Calculated properties

formula & space group & system & functional & result & measured \\
\hline
Pb₂HfZrO₆ & No. 38 & 1 + 1 superlattice & vdW-DF-C09 & CBM effective mass 0.33 mₑ & - \\
HfTaS₂Se₂ & No. 8 & - & LDA & DOS within ~0.4 eV of E_F 0.382 states/eV per atom & - \\
Ru₂SiGe & No. 166 & 4 + 4 superlattice & r2SCAN & mean atomic volume 13.0 Å³ per atom & - \\
ZrPdPtSiGe & No. 21 & 1 + 1 superlattice & PBEsol & DOS within ~0.4 eV of E_F 0.563 states/eV per atom & - \\
BaSrZr₂As₄ & No. 187 & 1 + 1 superlattice & TM & DOS within ~0.4 eV of E_F 0.215 states/eV per atom & - \\
PdPtSi & No. 123 & 2 + 2 superlattice & r2SCAN & mean atomic volume 15.4 Å³ per atom & - \\
Cu₃AsSe₄ & No. 215 & - & MACE-MPA-0 (machine-learned potential) & Poisson's ratio (Hill) 0.390; speed of sound (longitudinal, polycrystalline) 3.588 km/s; polycrystalline shear wave velocity 1.526 km/s; Debye temperature Θ_D from the average sound velocity 182.4 K & Cu3AsSe4 (I-42m): longitudinal speed of sound = 3.5 km/s (298 K, ultrasound), transverse speed of sound = 2.1 km/s (298 K, ultrasound); Cu3AsSe4 (sphalerite, F-43m): Debye temperature = 169 K \\
VWIr₄ & No. 10 & 1 + 1 superlattice & r2SCAN & mean bond length at the W site for 12-fold coordination 2.734 Å; mean bond length at the V site for 12-fold coordination 2.693 Å & - \\